First-principles data

- FeB-type ZrSi: DFT-r2SCAN ρ_calc 5.61 g/cm^3, energy relative to competing phases -102 meV atom⁻¹, cohesive energy 6.16 eV atom⁻¹, density of states at the Fermi energy 0.22 per eV per atom [measured: density = 5.65 g/cm³ (FeB type, x-ray)]
- intermetallic Ti2Bi (space group No. 139): r²SCAN+rVV10 formation enthalpy -0.24 eV atom⁻¹
- α-Si3N4 (21-31) (space group No. 159): DFT-r2SCAN (remark: may be polar) surface formation energy 3.02 J/m2 [measured: Si3N4 (phase not stated): mean surface energy = 1.8 J/m² (powder, clean, not oxidised)]
- YBi3S6 (space group R-3m): DFT-HSE06 computed bandgap energy 1.80 eV
- Sn6TiGa16NiO40 (space group No. 1): r²SCANh computed bandgap energy 2.55 eV
- Ba2H2Te (space group No. 139): r²SCAN+rVV10 mean atomic volume 26.4 Å³ per atom
- potassium scandium sulfide (K7Sc15S18) (space group No. 148): r²SCAN+rVV10 mean atomic volume 25.5 Å³ per atom
- PaFe4B (space group P6/mmm): DFT-r2SCAN ρ_calc 9.89 g/cm^3, energy relative to competing phases 59 meV atom⁻¹, cohesive energy 5.32 eV atom⁻¹, density of states at the Fermi energy 0.90 per eV per atom
- intermetallic NiPtAl2 (space group No. 225): DFT-r2SCAN formation enthalpy -0.85 eV atom⁻¹
- SrCdO2 (space group R-3m): DFT-HSE06 mean atomic volume 14.8 Å³ per atom
- intermetallic ErPdGa2 (space group No. 63): DFT-r2SCAN mean atomic volume 17.9 Å³ per atom
- Be2PoTe (space group No. 26): r²SCAN+rVV10 magnetic moment 0.00 μ_B/atom
- Tl3Ta3O10 (space group I41/amd): DFT-HSE06 computed direct gap E_g^dir 1.25 eV, computed SOC-corrected band gap 0.99 eV
- sodium gallium oxide (NaGaO2) (space group No. 33), (010) slab: r²SCAN+rVV10 surface formation energy 1.38 J/m2
- HfYRb2O3N (space group No. 64): r²SCAN+rVV10 ρ_calc 6.46 g/cm^3, energy relative to competing phases 53 meV atom⁻¹, cohesive energy 5.80 eV atom⁻¹
- Cs20As4PoS15F8 (space group No. 8): HSEsol computed SOC-corrected band gap 2.21 eV, ρ_calc 3.69 g/cm^3